Computed values

We ran r2SCAN on K2BC3N3 [Fdd2] and found that its shear modulus is 9 GPa and its E is 23 GPa.
When Hf2Zr2Mn6InGa [R-3m] is calculated with r2SCAN, the shear modulus is 75 GPa and the E is 178 GPa.